Calculated properties

formula; space group; system; method; remark; result
SnCdCa; #189; r2SCAN-optimized geometry; r2SCAN + Boltzmann transport with a constant mean free path; "this method missed its lab check; the mean Hall coefficient's sign depends on the scattering that is assumed"; "295 K ordinary Hall coeff. (low field, B along a, − for electrons, + for holes) -50.9 ×10⁻¹⁰ m³/C; 295 K low-field ordinary Hall coefficient (B along c, electrons negative, holes positive) -53.3 ×10⁻¹⁰ m³/C; direction-averaged ordinary low-field Hall coefficient RH at 295 K (negative for electrons) -51.7 ×10⁻¹⁰ m³/C"
dissociation of [Al(C2H6O7P2)(H2O)5]⁺ into [Al(C2H5O7P2)(H2O)4], H2O and H⁺ in water; -; ligand, in any protonation state: 1-hydroxyethane-1,1-diphosphonate; PBE0-D3(BJ)/SMD//B3LYP-D4 with 12 explicit outer waters; "the same calculation in ωB97M-V/SMD missed its lab check; the method's mean absolute error on like measurements is 2.2 log units"; acidity constant pK_a at 25 °C -1.2
gas-phase reaction TiF4(thf) → TiF4 + THF; -; thf: tetrahydrofuran; a collision-limit estimate on CCSD(T)//PBE0-D3(BJ); not checked against measurements; "upper-limit estimate of log10(k∞ / s⁻¹) at T = 200 °C 9.2; upper-limit estimate of log10(k∞ / s⁻¹) at T = 300 °C 10.8; upper-limit estimate of log10(k∞ / s⁻¹) at T = 400 °C 11.8"
bare Mo(110) surface; -; "reaction C6H13* → C6H12 + H* at a full inhibitor layer of hexanethiol (bound by HexSH → C6H13* + S* + ½ H2; 2.6 per nm²), A = 1.54 nm² per cell"; r2SCAN+rVV10; -; "dTS(C–H) of the bond cleaved in the reaction 1.61 Å; C-Mo interatomic distance at the TS geometry (min. of 4 bonds broken in the reaction) 2.27 Å; longest carbon–molybdenum distance in the transition state among the 4 such bonds broken in the reaction 2.67 Å; minimum possible magnitude of the transition state's imaginary frequency 862 cm-1; zero-point vibrational energy correction to the reaction barrier -0.14 eV"
La substituting for Ti in an orthorhombic Hf0.5Zr0.5O2 capacitor with TiN(111) electrodes and 5.6 additional O atoms per nm²; -; outermost electrode layer at interface 1, site coordinated by 3 N + 3 O, 6.3×10¹³ cm⁻²; DFT-r2SCAN; "one site in one model; not checked against measurements"; formation energy at the electrode Fermi level, referenced to dhcp La and hcp Ti 2.44 eV
aqueous [Cu(C2H4NO2)(H2O)4]⁺ ion; -; "octahedral, doublet, ligand bound by 1 amine N and 1 carboxyl O; ligand, in any protonation state: glycinate"; B3LYP-D4/C-PCM with no outer waters; -; highest harmonic frequency 3846 cm-1
the reaction Ru(C2H5)Cp(CO)2(g) + 19/3 O3(g) → Ru(s) + 7 CO2(g) + 2 CO(g) + 5 H2O(g); -; -; ωB97M-V with measured sublimation enthalpies; this method missed its lab check; ΔH_rxn(298 K) -52.61 eV
amorphous indium gallium zinc oxide with an atomic ratio of In:Ga:Zn = 1:1:2; -; "In atom (bonded to 5 O and 1 H; to 5 O without the defect; 2.14 Å from the defect) at an O vacancy holding one H (charge -1; as H on metal; the missing O was bonded to 1 In and 2 Zn; nearest metals Zn at 1.6 Å, Zn at 1.9 Å, In at 2.0 Å, Zn at 3.0 Å and Zn at 3.1 Å)"; DFT-r2SCAN; "not checked against measurements; a learned potential made the glass; it may ionize in a larger cell; metals trap two of the electrons, and in HSE06 such forms are almost never as stable as charge +1; without the cell's charged background, about 0.2 eV higher per unit of positive charge; with the core hole its sign may differ"; "initial-state indium 1s core-electron binding energy minus its mean value in the film without defects 0.02 eV; initial-state In 1s core-level binding energy shift relative to the same atom in the defect-free structure -0.07 eV"
nickel; #225; O atom adsorption on the (111) surface, stepped (557) face without reconstruction, close-packed A ledges with square microfacets, 12.0 Å terrace width, one O adatom per 7.3 Å of ledge, sitting in an hcp hollow halfway across the terrace and binding 3 terrace Ni atoms; RPBE on rescaled PBEsol geometries; -; local magnetic moment on O 0.2 μB
bare CoSi2(111), ending in a Si-Co-Si trilayer; -; "surface Co atom (bonded to 7 Si, and to Si of the adsorbate; 0.5 Å below the adsorbate-free surface's top heavy atom) beside reacted SiH3(NMe2) (split into C2H8NSi (on Co and Si) and H (on Co and Si)), coverage 0.91 per nm²"; r2SCAN ΔSCF on r2SCAN+rVV10 geometries; "its lab check passed, but had no case like this; its calibration, in a metal, may not carry over; other products may be lower"; binding energy of the Co 2p3/2 photoemission line (zero at the Fermi level, calibrated using one measured line) 778.77 eV
[Pb(C2H4O7P2)(H2O)]2− in water; -; "distorted pyramidal, with the ion at the apex, singlet, ligand bound by 3 phosphoryl O, protonated at alcohol O; ligand, in any protonation state: 1-hydroxyethane-1,1-diphosphonate"; B3LYP-D4/C-PCM with no outer waters; -; "shortest bond length from Pb to the ligand's phosphoryl O 2.321 Å; longest bond length from Pb to the ligand's phosphoryl O 2.564 Å; Pb–OH2 bond length 2.632 Å"
intermediate in the gas-phase exchange of ligands between MoOCl3 and AlH3 to give MoH(O)Cl2 and AlH2Cl; -; doublet, with both the old and the new bonds; ωB97X-D3(BJ); -; "ΔS(298 K, 1 bar) relative to separated reactants -157.8 J/(mol K); Mo–Al distance for the extra bond between the two reactants 2.96 Å; Mo–Al Mayer BO (additional inter-reactant bond) 0.27; Hirshfeld charge of the first reactant fragment 0.00 e; net spin population (α − β) on the first reactant moiety 0.98"
low-density a-InGaZnO4 model with ρ = 5.53 g·cm⁻³; -; "O atom (neighbours Ga at 1.82 Å (which has 3 O), Zn at 1.89 Å (4 O), Zn at 1.97 Å (4 O); 3.32 Å from the defect) at an O vacancy (charge +1; the missing O was bonded to 2 In and 1 Ga; nearest metals In at 2.0 Å, Ga at 2.0 Å, In at 2.7 Å, Ga at 2.9 Å and Zn at 3.3 Å)"; LAK on r2SCAN geometries; "not checked against measurements; a learned potential made the glass; this form is never the stable one in HSE06"; "isotropic component of the ¹⁷O hyperfine tensor -39.2 MHz; ¹⁷O hyperfine tensor eigenvalue closest to zero -26.2 MHz; ¹⁷O hyperfine principal value (intermediate in magnitude) -27.1 MHz; ¹⁷O hyperfine principal value (largest in magnitude) -64.3 MHz"
wurtzite AlN co-doped with Be (16.7% of cation sites) and Si (16.7% of cation sites); -; unstressed, disorder represented by a single Al32Be8Si8N48 quasirandom cell; DFT-HSE06; -; "static dielectric tensor component ε11 = ε22 at constant strain (3 ∥ c) 8.69; low-frequency dielectric constant for E ∥ c, clamped cell 9.90"
gas-phase bond fission of SnBr3I yielding SnBr2I + Br; -; -; CCSD(T)//ωB97X-D3(BJ); not checked against measurements; bond dissociation energy (BDE) at 0 K 2.93 eV
the gas-phase dissociative ionization e⁻ + acnac → CH3CCHC(O)CH3⁺ + NMe + 2 e⁻; -; parent molecule: the neutral radical of the 4-methylamino-3-penten-2-onato ligand; ωB97M-V//ωB97X-D3(BJ); not checked against measurements; minimum energy thermochemically required for the reaction at 0 K 11.45 eV
AlFI2 on the mixed aluminum/nickel-terminated NiAl (110) surface; -; -; rev-vdW-DF2; "a bond is so stretched that an adsorbate may be little more than its pieces; some starts fell apart, so it may be short-lived"; "ZPE change on adsorption 0.01 eV; Bader net charge Q_ads -0.21 e; work-function difference between the surface with and without the adsorbate, one adsorbate per 0.94 nm² 0.06 eV; largest harmonic frequency of the adsorbed species 538 cm-1"
single Mo adatom on the Cu(100) surface whose outermost layer is one-quarter Au; -; -; RPBE; "not checked against measurements; the adatom is metastable, as it's lower once it enters or rearranges the surface; the added element's arrangement is assumed"; "adatom migration barrier for hopping in the most favorable direction 0.453 eV; adatom–surface atom exchange barrier, Eex 0.416 eV"
gadolinium-doped HfO2 in the polar Pca2_1 phase, Gd on 6.25% of cation sites with compensating V_O on 1.56% of O sites; -; (001) film, +2% biaxial strain, one Hf30Gd2O63 SQS; DFT-r2SCAN; not checked against measurements; "tr(ε^S)/3 (static, relative) 24.8; static dielectric constant normal to the film at fixed strain 26.0; ε∞ (mean) 4.64; low-frequency dielectric constant along [100], the long axis, at constant strain 20.5; clamped static relative permittivity along b 28.0; static relative permittivity εr along the polar c-axis at constant strain 26.0"
amorphous Al2O3 with 7.2 OH per nm²; -; full inhibitor layer of butyltrihydroxysilane (bound by Si(nBu)(OH)3 + OH* → SiC4H11O3* + H2O), 1.11 nm² cell, 3.6 molecules per nm²; r2SCAN+rVV10; "one patch of a glass that a learned potential made; sensitive to the site; the slab has a lower form"; "slab HOMO energy vs. vacuum -6.99 eV; lowest unoccupied state of the slab, referenced to vacuum -2.34 eV"
a-HfO2 slab with 6.7 surface OH per nm²; -; "reaction O-H* + Hf(NMe2)4 → O-Hf(NMe2)3* + HNMe2 (Hf(NMe2)4 = tetrakis(dimethylamido)hafnium) at a full inhibitor layer of ethanol (bound by EtOH + OH* → C2H5O* + H2O; 5.9 per nm²), less one molecule per cell,, A = 1.19 nm² per cell"; ωB97M-V//r2SCAN+rVV10; "not checked against measurements; an unconfirmed saddle; one patch of a glass that a learned potential made"; "transition-state energy referenced to the reactants at infinite separation -0.20 eV; reaction barrier from the adsorbed state 0.77 eV; transition-state energy difference between the inhibited and uninhibited surfaces (inhibited − uninhibited, each at its best site) 1.93 eV"
reaction Rh(C2H4)2(Cp)* → Rh(cyclo[CCHCHCHCH])(C2H4)2* + H* on Rh(111) precovered with 1.9 (Cp) per nm²; -; in-plane cell area 1.57 nm²; rev-vdW-DF2; "this method missed its lab check on clean surfaces' barriers; any barrier to entering the layer is left out"; Ea,app (from the gas-phase reactant) -0.57 eV
O vacancy near the amorphous Al2O3/amorphous InGaZnO4 interface; -; d_int = 2.0 Å (in a-Al2O3, from interface #2); TASK; "one site in one model; a metastable level in HSE06; the same calculation in HSE06 missed its lab check"; ε(+1/0) − E_VBM, a-InGaZnO4 2.27 eV
Ir5 adsorbed on single-layer 1T-PtSe2; -; lowest in energy among the heaped or upright isomers; r2SCAN+rVV10; the program warned about an electronic state; "shortest Ir-Ir distance in the cluster 2.40 Å; d_min to surface Se 2.39 Å; cluster charge by Bader (QTAIM) partitioning 0.14 e; net spin magnetisation of the cluster by Hirshfeld partitioning 0.8 μB; E_adh (vs. isolated cluster at its as-adsorbed geometry, positive if bound) 7.65 eV"
N on O's site in amorphous In-Ga-Zn oxide (In:Ga:Zn = 4:1:1); -; mean over sites; HISS; "a learned potential made the glass; not checked against measurements, and a related check on crystals missed"; "(+1/−1) CTL below the CBM 0.86 eV; (+1/−1) CTL above the VBM 2.24 eV"
ZnEt2 adsorbed on GaN(0001), with OH on three in four of the top Ga atoms and H2O on the rest; -; undissociated, 0.95 molecules/nm²; rev-vdW-DF2//r2SCAN+rVV10; "not checked against measurements; the slab has an unscreened polarization field; the surface is metastable, as it has a lower form"; E_slab+ads − E_slab − E_ads,free -0.28 eV
c-silicon; -; interstitial Ta (Ta_i), charge +2, spin 3/2, about Td symmetry, nucleus: Si with 4 Si at 2.35 to 2.36 Å, 9.73 Å from the atom with the most spin, mean of 12 alike; r2SCAN on HSE06 geometries; "sensitive to the k-mesh; the isotropic part lacks core polarization"; "isotropic part of the ²⁹Si hyperfine tensor -1.13 MHz; ²⁹Si anisotropic HFCC A_aniso (A∥ = A_iso + 2A_aniso) -0.15 MHz"
amorphous indium gallium zinc oxide with an atomic ratio of In:Ga:Zn = 4:2:3; -; O atom (bonded to 2 In, 1 Ga and 1 Zn at 1.90 to 2.31 Å), non-defective cell, melt-quench realization 5; HSE06 on r2SCAN geometries; "such values missed their lab check; a learned potential made the glass"; C_Q(¹⁷O) 2.02 MHz
amorphous SiOₓ with x = 1.75 (modelled as Si40O70); -; reaction Si-O + NH3 → Si-NH2 + H-O of one molecule with one Si-O bond, at one 1.61 Å bond picked as typical, with the attacked Si bonded to 4 O, and the leaving O to 2 Si at an angle of 142° to the bond; transition-state theory on r2SCAN+rVV10; "not checked against measurements; the glass is a bond-switching model; other bonds change too; includes the molecule's move from another atom, where it may react more easily; rough, as the saddle's unstable mode wasn't resolved; no tunnelling or back reaction"; "base-10 logarithm of the ZPE-inclusive rate prefactor in s⁻¹ at 25 °C 14.2; intrinsic rate constant at 400 °C with the molecule in place at the bond (log10 of the value in s⁻¹) -3.0; base-10 logarithm of the ZPE-inclusive rate prefactor in s⁻¹ at 400 °C 13.2; intrinsic rate constant at 900 °C with the molecule in place at the bond (log10 of the value in s⁻¹) 3.6; base-10 logarithm of the ZPE-inclusive rate prefactor in s⁻¹ at 900 °C 12.9"
interstitially incorporated N2 molecule in amorphous indium-gallium oxide (In:Ga molar ratio of 2:1); -; EF = EC, N2 gas reference; DFT-r2SCAN; "a learned potential made the glass; not checked against measurements; without dispersion"; s.d. of the q = 0 defect formation energy (DFE) among sites next to voids 0.61 eV
a 3-atom Au cluster on a free monolayer of MoS2, with one top S in 16 missing; -; lowest form found, unreacted with the surface; rev-vdW-DF2; "the same calculation in r2SCAN+rVV10 missed its lab check; each separated part has a vacancy of its own"; "binding energy per atom relative to isolated adatoms (positive = bound) -0.38 eV; energy to remove one atom from the cluster as an isolated adatom -0.63 eV"
Cu at the coincidence interface of Ru(0001) with N-terminated TiN(111); -; one solute atom per 1.01 nm², matched at 16:13 surface cells, rotated by 13.9°, TiN strained by 0.3% and 0.3%; DFT-r2SCAN; "this method missed its lab check; an idealized interface, with no sites tried inside the TiN"; "change in ideal work of separation per segregant atom, Rice-Wang thermodynamic model, segregant on the Ru fracture surface (negative if embrittling) -0.02 eV; change in work of separation per area for cleavage that leaves the solute on ruthenium 0.00 J/m^2"